DFT results

RbKAu6S4 [Cm] (-1.5% uniaxial strain along [001]) was studied in GGA-PBE, where its theoretical E_gap equals 1.34 eV.

MgZnO2 [Cm] (+4.5% uniaxial deformation along [010]) was studied in HSE06@PBE, where its theoretical E_gap equals 3.42 eV. Experimentally, Mg0.5Zn0.5O (alloy) has a band gap of 4.5 eV (film, metastable solid solution).

Within HSE06@PBE, InGaAlN3 [P3m1] (+2.4% uniaxial deformation along [0001]) is found to have a theoretical E_gap of 1.35 eV.

Within DFT-LDA, damiaoite (PtIn2) (1 GPa) is found to have a theoretical E_gap of 0.00 eV.

MgCo2 [P6_3/mmc] (ferromagnetic) was studied in GGA-PBE, where its theoretical E_gap equals 0.00 eV.

Within GGA-PBEsol, Rh2NiCu2Al5 [C2/m] (+1.6% uniaxial deformation along [010]) is found to have a theoretical E_gap of 0.00 eV.

Within HSE06 hybrid DFT, Cu3TeS3Cl [R3m] is found to have a theoretical E_gap of 1.73 eV.

GeSi3O8 [C2] (4 GPa) was studied in DFT-LDA, where its theoretical E_gap equals 4.71 eV.

Within HSE06@PBE, Li2TaSbO6 [P4/m] is found to have a theoretical E_gap of 3.36 eV.

C40 titanium disilicide was studied in r2SCAN meta-GGA, where its theoretical E_gap equals 0.00 eV. As measured, TiSi2 (ε) has a band gap of 0 eV (metallic, no gap).

Sc2In2GaN5 [R3m] (+3% uniaxial strain along [0001], other dimensions held) was studied in GGA-PBEsol, where its theoretical E_gap equals 0.76 eV.

Within HSE06@PBE, dolomite-type BaB2SnO6 (lattice fixed to that of SrB2SnO6) is found to have a theoretical E_gap of 6.26 eV.